Calculated properties

## gaseous TeMe(OSiMe3), name: methyl(trimethylsiloxo)tellurium
binary-encounter-Bethe (BEB) theory on Hartree-Fock orbitals with an ωB97M-V threshold results
remark: not checked against measurements
total electron-impact ionization cross section at 50 eV: 19.9 Å²
total electron-impact ionization cross section at 70 eV: 20.8 Å²
total electron-impact ionization cross section at 100 eV: 20.0 Å²
total electron-impact ionization cross section at 200 eV: 15.5 Å²
total electron-impact ionization cross section at 500 eV: 8.96 Å²
total electron-impact ionization cross section at 1000 eV: 5.39 Å²

## C (space group Fd-3m), Al on C's site next to N on C's site, charge +1, spin 1/2, about Cs symmetry, nucleus: C with 3 C at 1.49 to 1.51 Å and 1 Al at 1.79 Å, with the most spin, mean of 2 alike
DFT-HSE06 results
remark: probably depends on the cell's size
¹³C hyperfine A-tensor eigenvalue closest to zero: 0.53 MHz
¹³C hyperfine tensor eigenvalue with the second-largest absolute value: 0.58 MHz
largest-magnitude principal value of the ¹³C hyperfine tensor: 63.9 MHz
core contribution to A_iso(¹³C): -24.4 MHz

## amorphous gallium zinc oxide with an atomic Ga:Zn ratio of 1:5, O atom (of a hydroxyl; neighbours Zn at 1.99 Å (which has 4 O), Zn at 2.00 Å (5 O), Zn at 2.07 Å (5 O); H at 1.008 Å; 1.01 Å from the defect) at interstitial H (charge +1; as a hydroxyl; nearest metals Zn at 2.4 Å, Zn at 2.5 Å, Zn at 2.5 Å, Zn at 2.6 Å and Zn at 2.8 Å)
LAK with a full core hole on r2SCAN geometries results
remark: such values missed their lab check; a learned potential made the glass; includes a lasting rearrangement of the glass
shift in the O K-edge absorption threshold with respect to the same atom without the defect: 1.94 eV
O K-edge absorption centroid shift relative to the same atom without the defect: 1.36 eV

## alpha-cristobalite SiO₂ (101) surface carrying 4.9 × 10¹⁴ single silanols/cm², band of the skeletal bend at SiH bonded to two N and O (mixed with the skeletal bend at N bonded to two C, Hf and Si; one mode per cell) at the reacting site after the step Hf-O-H* + SiH(NMe2)3 → Hf-O-SiH(NMe2)2* + HNMe2 (earlier: HfCl4 binds at O-H and loses Cl as HCl, then H2O replaces the grafted group's Cl with OH, releasing HCl (three times)), cell area 1.6 nm²
r2SCAN+rVV10 results
remark: not checked against measurements; the product may have lower forms
infrared intensity per cell for polarization perpendicular to the surface: 8.9 km/mol